Computed values

Compound & Space group & System & Functional & Remark & Result \\
\hline
hexagonal Al5W & P6_322 & - & DFT-PBEsol & - & density of electronic states g(E) within roughly 0.4 eV on either side of the Fermi level 0.188 states/eV per atom \\
BaIrRhSi2 & I-4m2 & neutral Rh vacancy, 25-atom cell & MS-PBEl & - & density of electronic states g(E) within roughly 0.4 eV on either side of the Fermi level 0.295 states/eV per atom \\
trigonal Mo5WN3 & P3m1 & neutral N vacancy (site 1 of 3), periodic cell with 36 atoms & DFT (r2SCAN) & - & density of electronic states g(E) within roughly 0.4 eV on either side of the Fermi level 0.600 states/eV per atom \\
MgCu2O3 & Pmmn & P substituting for Mg, 12.5% P & DFT (LDA) & - & density of electronic states g(E) within roughly 0.4 eV on either side of the Fermi level 0.438 states/eV per atom \\
rhombohedral AlGa4PSb4 & R3m & substitutional Zn impurity at the Ga site (site 3 of 4), substitution level 1/12 & DFT-PBEsol & doubtful: it relaxed to a cell whose proportions differ from the given one's by over 8% & density of electronic states g(E) within roughly 0.4 eV on either side of the Fermi level 0.143 states/eV per atom \\
tetragonal Au2Sr4O & I4/mmm & - & DFT-PBEsol & - & density of electronic states g(E) within roughly 0.4 eV on either side of the Fermi level 0.516 states/eV per atom \\
tetragonal In6YLa & P4/mmm & substitutional Zn impurity at the In site (next to 8 In, 2 La and 2 Y), substitution level 1/24 & hybrid DFT (HSE06) & - & density of electronic states g(E) within roughly 0.4 eV on either side of the Fermi level 0.391 states/eV per atom \\
hexagonal PdTiGe & P-6m2 & - & DFT-PBEsol & - & density of electronic states g(E) within roughly 0.4 eV on either side of the Fermi level 0.628 states/eV per atom \\
orthorhombic Ag3SiTe4 & Pmn2_1 & neutral Si vacancy, periodic cell with 32 atoms & rMS-RPBEl & - & density of electronic states g(E) within roughly 0.4 eV on either side of the Fermi level 0.490 states/eV per atom \\
Hf2FeIr2CoGa2 & P-4m2 & Al substituting for Ga, 12.5% Al & DFT (r2SCAN) & - & density of electronic states g(E) within roughly 0.4 eV on either side of the Fermi level 0.222 states/eV per atom; spin polarization ratio near the Fermi energy 24.81 %; net spin magnetic moment per cell 3.969 μB; largest atomic spin magnetic moment 1.355 μB \\
Zr3Ag3S8 & R-3m & In substituting for Ag (6-fold site), 1 in 6 & TM & - & density of electronic states g(E) within roughly 0.4 eV on either side of the Fermi level 0.070 states/eV per atom \\
tetragonal MoW2ZrN2 & P4mm & substitutional B impurity at the N site (next to 1 Mo and 5 W), x_B = 25% & v2-sregTM & - & density of electronic states g(E) within roughly 0.4 eV on either side of the Fermi level 0.631 states/eV per atom \\